## Cu2Ag3Sn (Amm2), at 1.5 GPa
PET-MAD-S 1.6 (machine-learned potential) results
V/N: 16.3 Å³/atom

## trigonal PtCuAl2 (P3m1, trigonal)
GGA-PBE results
D(E) averaged from about 0.2 eV below to about 0.2 eV above EF: 0.387 states/eV per atom
average vF: 6.996 10⁵ m/s

## BaSrHf2O6 (P4/mmm), +0.8% biaxial strain in the (110) plane
GGA-PBEsol results
unit cell dimension a: 4.131 angstrom
unit-cell edge length c: 8.315 angstrom
theoretical density: 7.935 g cm⁻³
mean distance to the closest neighbouring atom: 2.231 angstrom
shortest O–X distance (X in the first shell): 2.050 angstrom
longest center-to-vertex distance in the O coordination polyhedron: 2.108 angstrom

## trigonal NbMoN2 (P3m1, trigonal)
GGA-PBE results
V/N: 12.7 Å³/atom